Q: What does r2SCAN give for an O atom (bonded to 1 In, 1 Ga and 1 Zn; 2.95 Å from the defect) at an O vacancy (charge 0; the missing O was bonded to 3 In and 1 Ga; nearest metals In at 1.8 Å, In at 2.0 Å, In at 2.2 Å, Ga at 2.4 Å and Ga at 3.3 Å) in amorphous InGaZnO₄ (a-InGaZnO₄) (remark: not checked against measurements; a learned potential made the glass; with the core hole its sign may differ)?
A: The O 1s binding energy shift in the initial-state approximation, relative to the O mean in the pristine film is -0.24 eV and the initial-state contribution to the O 1s binding energy shift, referenced to the same atom with no defect present is 0.04 eV.

Task: estimate the r2SCAN result for an O atom (bonded to 2 In and 1 Ga; 3.98 Å from the defect) at an O vacancy holding one H (charge +1; as H on metal; the missing O was bonded to 1 In and 2 Ga; nearest metals Ga at 2.1 Å, In at 2.3 Å, Ga at 2.7 Å, Ga at 3.3 Å and In at 3.5 Å) in amorphous indium-gallium oxide (3:1 In:Ga) (remark: not checked against measurements; a learned potential made the glass; without the cell's charged background, about 0.2 eV higher per unit of positive charge; with the core hole its sign may differ).
Answer: O 1s binding energy shift in the initial-state approximation, relative to the O mean in the pristine film -0.34 eV and initial-state contribution to the O 1s binding energy shift, referenced to the same atom with no defect present -0.03 eV

Task: estimate the r2SCAN result for an O atom (bonded to 3 In; 2.95 Å from the defect) at an O vacancy (charge +2; the missing O was bonded to 1 In, 1 Ga and 1 Zn; nearest metals Ga at 2.1 Å, Zn at 2.1 Å, In at 2.3 Å, In at 3.7 Å and In at 3.8 Å) in a-In–Ga–Zn–O with cation ratio In:Ga:Zn = 2:1:1 (remark: not checked against measurements; a learned potential made the glass; without the cell's charged background, about 0.2 eV higher per unit of positive charge; with the core hole its sign may differ).
Answer: O 1s binding energy shift in the initial-state approximation, relative to the O mean in the pristine film -0.31 eV and initial-state contribution to the O 1s binding energy shift, referenced to the same atom with no defect present 0.53 eV